| Compound | Space group | Case | Functional | Result |
|---|---|---|---|---|
| Zn3HgSe2STe | Pm | - | Stillinger-Weber (force field) | transverse speed of sound in a polycrystal 2.219 km/s; elastic Debye temperature 254.1 K |
| Au2CdSiS3Te | Cm, No. 8 | - | DFT-HSE06 | calculated band gap 1.0 eV |
| V2Mn3Al | Cmmm, No. 65 | - | PET-OMat-S (machine-learned potential) | shear modulus (Hill average) 96.91 GPa; Young's modulus (Hill average) 235.8 GPa; Poisson's ratio (Hill average) 0.216; longitudinal speed of sound in a polycrystal 6.354 km/s; transverse speed of sound in a polycrystal 3.822 km/s; elastic Debye temperature 545.9 K |
| SnZrI6 | R-3, No. 148 | - | DFT-HSE06 | calculated smallest direct gap 1.992 eV |
| BaSrInRh3O8 | R3m | - | DFT-HSE06 | highest zone-centre vibration of the computed cell 612.0 cm⁻¹ |
| Cu4In3GaO8 | P-3m1 | - | PET-MAD-S 1.6 (machine-learned potential) | volume 13 Å³ per atom |
| Zn3Si5 | R-3m, No. 166 | - | DFT-HSE06 | calculated band gap 0.0 eV |
| TlInS | Cmcm | -1.6% biaxial strain in the (001) plane | DFT-PBEsol | lowest optical phonon at the zone centre (negative if imaginary) 33.40 cm⁻¹ |